HISS run on Zr₂AgSi [P4/mmm, tetragonal] finished: calculated bandgap = 0.00 eV
PET-OMAD-S (machine-learned potential) run on L12 NbRu₃ (remark: without LO-TO splitting) finished: ω_max(Γ) = 215 cm⁻¹
mBEEF run on Mg2GaAl2 [P2/m] finished: DOS within ~0.2 eV of E_F = 0.384 states/eV per atom
HSE06 run on MgRuPtAl [F-43m] finished: DOS within ~0.2 eV of E_F = 0.236 states/eV per atom, Fermi velocity averaged over the Fermi surface = 10.31 10⁵ m/s
PBE0 run on K₄Se₃S [P3m1, trigonal] finished: calculated bandgap = 2.78 eV
LDA run on In₂SnTe₅ [P1, triclinic] (remark: doubtful: the gap is so narrow that the bands may be inverted) finished: harmonic mean of the directional hole effective masses = 0.247 m_e
PBEsol run on V₉TiRe₂ [Cmmm, orthorhombic] finished: average bond length from Ti to its 8 closest atoms = 2.618 angstrom
PBEsol run on CsTlCu₂Br₄ [I222, orthorhombic] finished: heat of formation = -0.84 eV per atom
PBEsol run on Zn₆SnO₈ [Fm3̄m, cubic] finished: heat of formation = -1.41 eV per atom
r²SCAN+D3(BJ) run on In₅GaSe₃S₃ [P3m1, trigonal], +1.5% (0001) biaxial strain finished: lattice strain perpendicular to the (0001) planes = -1.137 %
LDA run on RbKF₂ [Fm3̄m, cubic] finished: lowest zone-center optical phonon frequency (negative if imaginary) = 141.5 cm⁻¹
PBEsol run on Li₂SrO₂ [P3̄m1, trigonal] finished: lattice constant a = 3.483 angstrom, cell length c = 5.621 angstrom, ρ = 3.755 g/cc, average nearest-neighbour interatomic distance = 2.032 angstrom, average bond length from Li to its 7 closest atoms = 2.192 angstrom